| Formula | Symmetry | System | Theory | Remark | Electronic density of states near the Fermi level (within about 0.2 eV) [states/eV per atom] |
|---|---|---|---|---|---|
| NbMoN2 | P-6m2 | (11-20) surface, 7.4 Å film | PBE | - | 0.443 |
| hafnium zirconium nitride HfZr₂N₃ | I4/mmm, No. 139 | - | r2SCAN | - | 0.297 |
| molybdenum diboride (MoB₂) | P6₃/mmc, No. 194 | (101̄0) surface, film thickness 7.6 Å | LDA | - | 0.339 |
| silver gold cadmium antimonide AgAuCd₂Sb₂ | R3m, No. 160 | (112̄0) surface, film thickness 9.4 Å | PBE | - | 0.346 |
| TiSTe | P3m1, No. 156 | 2D sheet, number of layers: 1 | PBEsol | doubtful | 0.406 |
| SnSiGe2 | P63mc | - | PBEsol | doubtful | 0.045 |
| NiCoO2 | R-3m | (11-20) surface, 8.3 Å film | PBEsol | - | 0.725 |
| Ti₂Cu intermetallic | I4/mmm, No. 139 | (001) surface, film thickness 5.3 Å | r2SCAN | - | 2.572 |